Ir3HfSc2Ge3 (space group Amm2) by r2SCAN -> states at the Fermi level per eV per atom of its element (Sc 3d) 0.48, states at the Fermi level per eV per atom of its element (Hf 5d) 0.59, states at the Fermi level per eV per atom of its element (Ir 5d) 0.31, states at the Fermi level per eV per atom of its element (Ge 4s) 0.010, states at the Fermi level per eV per atom of its element (Ge 4p) 0.19
MnY3Ca3S8 (space group R-3m) by r2SCAN -> states at the Fermi level 0.20 per eV per atom
Sn2Ni3Hf2 (space group R3m), Mössbauer signal from 119Sn nuclei by r2SCAN -> mean isomer shift against CaSnO3 or SnO2 1.33 mm/s
Zn5Cu5Y2 (space group Pmmm) by r2SCAN -> plasma frequency 5.49 eV, rms Fermi velocity 6.02 ×10⁵ m/s, resistivity times mean free path 10.6 ×10⁻¹⁶ Ω m², lowest plasma frequency 5.02 eV, highest plasma frequency 6.25 eV, resistivity times mean free path along best axis 8.47 ×10⁻¹⁶ Ω m²
BaMgH3F (space group Cmcm) by r2SCAN -> hole mass (along c) 0.60 m_e, hole mass (along b) 0.72 m_e, hole mass (along a) 0.78 m_e
C7H6Cu2I2N2 (space group P21/c) by r2SCAN+rVV10 shifted to the HSE06 gap -> refractive index at long wavelengths 2.00, electronic permittivity 4.00, refractive index at 589 nm 2.07, birefringence at long wavelengths 0.184, birefringence at 589 nm 0.204, Abbe number 20
Cu9Mn3Pr2P7 (space group P-6) by r2SCAN -> mean Bader basin volume (Pr) 18.6 Å³, mean Bader basin volume (Mn) 11.3 Å³, mean Bader basin volume (Cu) 11.9 Å³, mean Bader basin volume (P) 18.4 Å³
WSe4Cl (space group P-1) by r2SCAN+rVV10 -> mean Bader basin volume (W) 13.3 Å³, mean Bader basin volume (Se) 25.8 Å³, mean Bader basin volume (Cl) 28.3 Å³
Ga2Si2O7 (space group C2/m) by r2SCAN -> mean electron mass 0.41 electron masses
YCuOTe (space group P4/nmm) by r2SCAN + SOC -> valence spin splitting 0.00 meV, valence spin splitting coefficient α 0.00 eV Å, conduction spin splitting 0.00 meV, conduction spin splitting coefficient α 0.00 eV Å
La8Sb4AsSe3 (space group R-3m), Mössbauer signal from 121Sb nuclei by r2SCAN+rVV10 -> mean isomer shift against InSb 1.15 mm/s
Ba3Sr3Ag2In (space group P-62m) by r2SCAN -> volume 41.2 Å³ per atom
EuCaPBr (space group R3m) by r2SCAN+rVV10 -> electrons per atom (filled shells, Eu 5d) 1.4, band centre from the Fermi level (filled shells, Eu 5d) -3.84 eV, electrons per atom (filled shells, Eu 4f) 6.9, band centre from the Fermi level (filled shells, Eu 4f) -0.17 eV, electrons per atom (filled shells, P 3p) 4.4, band centre from the Fermi level (filled shells, P 3p) -2.31 eV
IrFeMnSi (space group F-43m) by r2SCAN -> mean Bader charge (Mn) 0.79 e, mean Bader charge (Fe) 0.11 e, mean Bader charge (Ir) -1.51 e, mean Bader charge (Si) 0.61 e
Pd7SnAs2Te2 (space group I4/mmm) by r2SCAN -> colour CIELAB (L*) 86, colour CIELAB (a*) -2, colour CIELAB (b*) 5, colour CIELAB (C*) 6
SnPuKCl6 (space group P4_2nm) by r2SCAN+U -> field gradient Vzz (K) 0.64 ×10²¹ V/m², field gradient's asymmetry (K) 0.31, quadrupole coupling size (K) 0.940 MHz, highest NQR line (K) 0.477 MHz, field gradient Vzz (Sn) -1.67 ×10²¹ V/m², field gradient's asymmetry (Sn) 0.15